First-principles data

When the (010) surface of Sc6GeTe5 (C2/m) (12.2 Å film) is calculated with r2SCAN, the average nearest-neighbor distance is 2.754 Å, the film thickness t from the outermost nuclear positions is 10.68 Å and the shortest interatomic distance is 2.583 Å.

When tetragonal W₄Mo₅ (I4/mmm, tetragonal) is calculated with EAM (force field), the V/N is 15.8 A^3/atom.

We ran r2SCAN on a H-for-O substitution (next to 5 Li and 1 U) in tetragonal Li₄UO₅ (I4/m, tetragonal) (1 out of 20) and found that its calculated largest energy gap near the Fermi level is 1.941 eV and its calculated energy gap between occupied and unoccupied states is 0.230 eV.

We ran HISS on trigonal ordered K₀.₅Na₀.₅CuTe(112̄0) surface (P3̄m1, trigonal) (slab thickness = 8.8 Å) (remark: doubtful: it includes the strain energy of another functional's geometry) and found that its surface formation energy is 0.41 J/m^2.

When a neutral Li interstitial in trigonal ordered Sn₀.₈Ge₀.₂Se₂ (P3̄m1, trigonal) (supercell size: 45 atoms, reference: pure elements) is calculated with MACE-MPA-0+D3(BJ) (machine-learned potential), the ΔEf is -1.95 eV.

When a Cu-for-Sn substitution in NiAs-type PtSn (1 out of 16) is calculated with WC (remark: doubtful: it includes the strain energy of another functional's geometry), the energy of substitution is 1.68 eV.

When monoclinic MgY₂HfO₆(010) surface (P2₁/c, monoclinic) (slab thickness = 8.5 Å) is calculated with HISS (remark: doubtful: it includes the strain energy of another functional's geometry), the surface formation energy is 1.56 J/m^2.

We ran r2SCAN on the (100) surface of VMoRu (P4/nmm) (6.0 Å film) and found that its work function Φ is 3.87 eV.